A neutral scandium-on-rhodium antisite defect in MgScRhPt (space group F-43m, no. 216) (32-atom cell, from the pure elements) was studied in hybrid DFT (HSE06) (remark: doubtful: it includes the strain energy of another functional's geometry), where its E_form equals 2.00 eV.
Within DFT (PBEsol), a neutral hydrogen vacancy in Ba2SeH2 (space group P-3m1, no. 164) (30-atom cell, from the pure elements) is found to have an E_form of 1.01 eV.
Within DFT (r2SCAN), a neutral Hf vacancy in HfCuAl2 (space group P4/mmm) (32-atom cell, from the pure elements) is found to have an E_form of 2.65 eV.
Within r²SCAN+rVV10, a neutral oxygen vacancy (site 2 of 3) in Sc6O5 (space group C2/m, no. 12) (33-atom cell, O-rich) is found to have an E_form of 6.47 eV.
Within r²SCAN+rVV10, neutral interstitial carbon in Mo5RuAl2 (space group P-4m2, no. 115) (32-atom cell, from the pure elements) (remark: doubtful: a label or description may not fit the structure that was computed) is found to have an E_form of 2.77 eV.
Within PBEsol+D3, a neutral aluminum vacancy (next to 4 P) in ordered Ga0.5Al0.5P0.75As0.25 (space group P3m1, no. 156) (32-atom cell, from the pure elements) (remark: doubtful: it includes the strain energy of another functional's geometry) is found to have an E_form of 4.82 eV.
A neutral ytterbium-on-platinum antisite defect in half-Heusler YbPtSb (24-atom cell, from the pure elements) was studied in r²SCAN+rVV10, where its E_form equals 2.58 eV.
Within hybrid DFT (HSE06), a neutral iron-on-rhodium antisite defect in Fe4RhPt (space group F-43m, no. 216) (24-atom cell, from the pure elements) (remark: doubtful: it includes the strain energy of another functional's geometry) is found to have an E_form of 0.67 eV.